Simulation summary

formula; symmetry; system; theory; remark; result
V3Zn2N; P4_132; -; LDA (VWN); -; computed gap between filled and empty levels 0.000 eV
Sc4InSnC2; P-6m2; La replacing Sc (site 1 of 2), substituted fraction x = 1/16; DFT-LDA; doubtful: it includes the strain energy of another functional's geometry; substitution energy 2.02 eV
YCu2Si2; I4/mmm; (100)-oriented surface, 7.9 Å thick; HSE; doubtful: it includes the strain energy of another functional's geometry; surface energy 1.79 J/m2
Mn2VS4; C2/m; (001)-oriented surface, 15.6 Å thick; r²SCAN; -; magnetic moment 1.57 μB/atom
austenite (iron); -; substitutional Cd, substituted fraction x = 1/27; AM05; -; "density of states within about 0.4 eV of the Fermi level 1.220 states/eV per atom; spin polarisation near the Fermi level -57.54 %; net spin moment of the cell 67.82 μB; largest spin moment on one atom 2.632 μB"
L12 TiPd3; -; Zn replacing Pd, substituted fraction x = 1/24; r²SCAN; -; substitution energy 1.04 eV
Pd7PtGe4Si4; Cm; closely spaced impurity pair; MACE-MPA-0 (machine-learned potential); -; interaction energy of the pair (negative for attraction) -0.169 eV
SrCrMn2F8; Cmmm; (100)-oriented surface, 7.0 Å thick; r²SCAN; not the ground state; largest spin moment on one atom 4.360 μB
ordered Hg0.2Zn0.8Te; I-4m2; -; r²SCAN; -; "lattice constant a 4.383 Å; lattice constant c 31.10 Å"
MgYbGa4; P-6m2; (11-20)-oriented surface, 4.4 Å thick; r²SCAN; -; "mean distance to the nearest neighbour 2.698 Å; distance between the film's outermost nuclei 2.385 Å; shortest distance between two atoms 2.568 Å"
Ag3TaSSe3; R3m; Pb replacing Ag, substituted fraction x = 1/12; rev-vdW-DF2; -; "net spin moment of the cell 0.998 μB; largest spin moment on one atom 0.219 μB"
Sc2Pt3CuSi4; P-4m2; neutral Si self-interstitial, 40-atom supercell; r2SCAN+SOC; -; density of states within about 0.4 eV of the Fermi level 0.340 states/eV per atom
NbPd5Ag2; I4/mmm; Pt replacing Pd (next to 4 Ag, 2 Nb and 6 Pd), substituted fraction x = 1/20; r²SCAN; -; density of states within about 0.4 eV of the Fermi level 0.444 states/eV per atom
WMnFeAl; F-43m; -; GGA-PBEsol; -; "density of states within about 0.2 eV of the Fermi level 0.251 states/eV per atom; mean Fermi velocity 2.189 10⁵ m/s; shear modulus (Hill average) 150.8 GPa; Young's modulus (Hill average) 380.1 GPa; elastic constant C11 461.9 GPa; elastic constant C12 166.1 GPa"
calcium zirconate (CaZrO3); R3c; -; MS1; -; hole mass (harmonic mean over directions) 2.429 m_e
PbSn2Te3; Immm; -; SCAN; doubtful: it includes the strain energy of another functional's geometry; formation energy -0.28 eV/atom
Cd2Zn4S3Te3; P3m1; Sb replacing Cd (next to 3 S and 1 Te), substituted fraction x = 1/8; HSE; -; "lattice constant a 4.206 Å; lattice constant c 20.75 Å; mean distance from the doped site to its 4 nearest neighbours 2.828 Å; change in volume per atom 0.994 %"
Fe4B3; C2/c; (001)-oriented surface, 11.1 Å thick; r²SCAN; doubtful; work function 4.54 eV
calcium nitride hydride (Ca2NH); R-3m; (11-20)-oriented surface, 3.5 Å thick; BEEF-vdW; -; electron affinity 1.91 eV
ordered Ta0.25Nb0.75W2; Cm; -; r²SCAN; -; "mean distance from Ta to its 8 nearest neighbours 2.794 Å; mean distance from Nb to its 8 nearest neighbours 2.794 Å"
Y2CuAs2; -; thin film exposing the (11-20) face, film thickness ~8 Å, plane indexed on the ordered lattice, Au replacing the outermost Cu atoms; GGA-PBEsol; -; "mean distance to the nearest neighbour 2.640 Å; height between the outermost atoms 7.022 Å; distance from a replaced site to the nearest atom of the rest of the film 2.617 Å"
GdSI; Pmmn; isolated sheet, layer number N = 1; r2SCAN+D3(BJ); -; magnetic moment 2.33 μB/atom
ordered Mg1.5Zn0.5IrSi; P3m1; Cd replacing Mg (next to 4 Ir, 4 Mg and 3 Si), substituted fraction x = 1/12; optB88-vdW; doubtful: it includes the strain energy of another functional's geometry; substitution energy 0.67 eV
Mg14YSn; Amm2; Ag replacing Mg (site 4 of 7), substituted fraction x = 1/42; DFT-LDA; doubtful: it includes the strain energy of another functional's geometry; substitution energy -0.38 eV